Simulation summary

[HSE12s] CuGaSiO4 (space group Imma), using the CuInSiO4 cell parameters: theoretical energy band gap = 1.3 eV